When a (110)-oriented surface of CaMgLa2 (P4/mmm, tetragonal) (slab thickness = 8.5 Å) is calculated with HSE06 (remark: doubtful: it includes the strain energy of another functional's geometry), the surface energy σ is 0.70 J/m².

We ran PET-OMAD-S (machine-learned potential) on the (10-10) surface of Ta4W5 (P-3m1) (7.8 Å film) and found that its surface energy σ is 3.40 J/m².

When the (010) surface of UAg2Tl2Se4 (C2/m) (6.3 Å film) is calculated with LDA (remark: doubtful: it includes the strain energy of another functional's geometry), the surface energy σ is 0.58 J/m².

We ran r2SCAN on a (010)-oriented surface of Mg2Au3Ag3 (Immm, orthorhombic) (slab thickness = 9.6 Å) and found that its surface energy σ is 0.82 J/m².

When Cu (Fm-3m) is measured, the mean surface energy is 1.67 J/m². We ran OFR2 on a (10-11)-oriented surface of Cu (R-3m, rhombohedral) (slab thickness = 10.8 Å) (remark: doubtful: it includes the strain energy of another functional's geometry) and found that its surface energy σ is 1.59 J/m².

We ran r2SCAN+SOC on a (100)-oriented surface of LaRh2P2 (I4/mmm, tetragonal) (slab thickness = 4.1 Å) (remark: doubtful: it includes the strain energy of another functional's geometry) and found that its surface energy σ is 1.51 J/m².

We ran r2SCAN on a (001)-oriented surface of Tl2Pd3Se4 (Fmmm, orthorhombic) (slab thickness = 12.0 Å) and found that its surface energy σ is 0.11 J/m².

When a (100)-oriented surface of Ag3In (Pmmn, orthorhombic) (slab thickness = 7.1 Å) is calculated with LDA (remark: doubtful: it includes the strain energy of another functional's geometry), the surface energy σ is 1.07 J/m².

We ran SevenNet-l3i5 (machine-learned potential) on a (11-20)-oriented surface of LaTiNi2Ge2 (P-3m1, trigonal) (slab thickness = 6.1 Å) and found that its surface energy σ is 1.18 J/m².

When a (100)-oriented surface of MoRu4Al3 (I4/mmm, tetragonal) (slab thickness = 8.5 Å) is calculated with MACE-MPA-0 (machine-learned potential), the surface energy σ is 2.39 J/m².

When a (101)-oriented surface of ordered Ta0.5Nb0.5C (I4_1/amd, tetragonal) (slab thickness = 8.0 Å) is calculated with optB88-vdW (remark: doubtful: it includes the strain energy of another functional's geometry), the surface energy σ is 2.61 J/m².

When a (101)-oriented surface of Rb2PdI6 (I4/m, tetragonal) (slab thickness = 12.7 Å) is calculated with PBEsol, the surface energy σ is 0.08 J/m².